Computed values

Calculations on the reaction SiCl3CH3(g) → SiCl2CH3* + Cl* (dissociative adsorption) at two neighbouring atoms of a step's edge (bare Si and bare Si) on otherwise H-passivated 4H-SiC(000-1) surface with bilayer-high steps (2.62 nm² cell) with RPBE//r2SCAN+rVV10 (remark: r2SCAN+rVV10 missed its lab check on barriers; a barrierless path may exist; a higher saddle may lie on the way; a spin crossing wasn't calculated) yield a reverse barrier height Eb,rev of 2.25 eV.
With RPBE//r2SCAN+rVV10, we obtain for the etch step (*O)2Si(OH)2 + H2O(g) + NH3(g) → (*O)Si(OH)3 + *OH + NH3(g) (H2O breaking the Si-O back bond, with NH3 as the proton's relay; once the site has reacted with 1 H2O) on α-cristobalite SiO2(101) with 4.9 single silanols per nm² (1.63 nm² cell) (remark: r2SCAN+rVV10 missed its lab check on barriers; a higher saddle may lie on the way; the saddle covers only a later part of the step; the saddle covers only part of the step) a transition-state energy relative to the adsorbed products of 0.58 eV.
With LC-ωPBE, we obtain for a Si dangling bond (backed by three Si, a centre of the Pb family) near the interface of SiO2 on Si0.75Ge0.25(110) coherently strained to Si (0.9 Å into the Si0.75Ge0.25 from interface 1, total charge 0, reaction: Si• + H2O → Si-OH + H) (remark: one path at one site in one model; the bonds that change differ from those named; the released atom ends up bonded, not free; not checked against measurements) a back-reaction barrier, Eb,rev of 1.02 eV.
Calculations on a dangling bond on a Si atom with two Si-Ge bonds and one Si-O bond near the interface of a HfO2/SiO2 gate stack on Si0.75Ge0.25(001) pseudomorphically strained to Si (0.4 Å into the Si0.75Ge0.25 from interface 4, the lower (001) face of Si0.75Ge0.25 against SiO2, total charge 0, reaction: Si-H + H′2 → Si-H′ + HH′) with RPBE (remark: one path at one site in one model; the same calculation in HSE06 missed its lab check) yield a back-reaction barrier, Eb,rev of 2.32 eV.
Calculations on a Ga dangling bond (backed by two As and one O) near the interface of Al2O3 on cation-terminated In0.5Ga0.5As(001) (0.5 Å into the In0.5Ga0.5As from interface 1, the upper cation-terminated (001) face of In0.5Ga0.5As against Al2O3, total charge 0, reaction: Ga-H → bare Ga + H in a nearby bond) with r2SCAN meta-GGA (remark: one path at one site in one model; the bonds that change differ from those named; the products have a lower arrangement; not checked against measurements) yield a back-reaction barrier, Eb,rev of 0.35 eV and a total-energy change from initial to final state of 1.33 eV.
With rev-vdW-DF2//r2SCAN+rVV10, we obtain for the etch step PF3(g) → F (on 1 Hf) + PF2 (on 2 Hf and 1 O) (PF3 breaking its P-F bond) on bare monoclinic HfO2(-111) (1.31 nm² cell) (remark: not checked against measurements; the path starts from an adduct; the saddle covers only a later part of the step; the saddle covers only part of the step) a transition-state energy relative to the final state, ETS − EFS of 0.05 eV.
Calculations on a Ga dangling bond back-bonded to three N atoms near the Al2O3/Al0.25Ga0.75N(0001) interface (0.9 Å into the Al0.25Ga0.75N from interface 1, the Ga face, (0001), of Al0.25Ga0.75N against Al2O3, total charge 0, reaction: Ga-H + H2O → Ga-OH + H2) with r2SCAN+rVV10 (remark: one path at one site in one model; the products have a lower arrangement; not checked against measurements) yield a back-reaction barrier, Eb,rev of 0.80 eV and a total-energy change from initial to final state of -0.03 eV.
With HSE06-D3(BJ)//r2SCAN+rVV10, we obtain for the reaction SiH4(g) → SiH3* + H* (dissociative adsorption) at the two atoms of one dimer (bare As and bare As) on bare GaAs(001)-c(4×4) (β structure) (the dimer is the middle one of its block, 1.28 nm² cell) (remark: r2SCAN+rVV10 missed its lab check on barriers; other bonds change too) a reverse barrier height Eb,rev of 0.76 eV.
With HSE06 hybrid DFT, we obtain for a near-interface Si dangling bond backed by three Si, Si2N2O on Si(001) (1.0 Å into the Si from interface 2, total charge +1, reaction: Si-H + H in a bond of the channel → bare Si + H2) (remark: one path at one site in one model; the H2 is bound to the site; this method missed its lab check) a back-reaction barrier, Eb,rev of 0.30 eV.
With LC-ωPBE, we obtain for a Ga dangling bond back-bonded to three As atoms near the HfO2/GaAs(110) interface (1.0 Å into the GaAs from interface 1, the upper (110) face of GaAs against HfO2, total charge 0, reaction: Ga• + H2 → Ga-H + H) (remark: one path at one site in one model; the H2 is bound to the site; the released atom ends up bonded, not free; an end point may not be fully relaxed; the products have a lower arrangement; not checked against measurements) a back-reaction barrier, Eb,rev of 0.53 eV and a total-energy change from initial to final state of 0.22 eV.
Calculations on the reaction Ge2H6(g) → GeH3* + GeH3* (dissociative adsorption) at the two atoms of one dimer (bare Ge and bare Ge) on otherwise hydrogen-covered germanium (001)-(2×1) surface (2.56 nm² cell) with rev-vdW-DF2//r2SCAN+rVV10 (remark: r2SCAN+rVV10 missed its lab check on barriers; other bonds change too; the product isn't quite the equation's) yield a reverse barrier height Eb,rev of 0.85 eV.
With rev-vdW-DF2//r2SCAN+rVV10, we obtain for the etch step COF2(g) → COF (on 1 Mg and 1 O) + F (on 2 Mg) (COF2 breaking its C-F bond) on clean (100) facet of MgO (1.41 nm² cell) (remark: not checked against measurements; a lower path may exist; the path starts from an adduct; the product is barely a minimum; the saddle covers only a later part of the step; the saddle covers only part of the step; the saddle may be that of another motion) a back-reaction barrier of 0.01 eV.